Zr2V2MoIr (Cmcm) by DFT-r2SCAN -> calculated band gap 0.00 eV
La3Y2GaSe4 (Cm) by PET-OMAD-S (machine-learned potential) -> volume per atom 26.3 Å³ per atom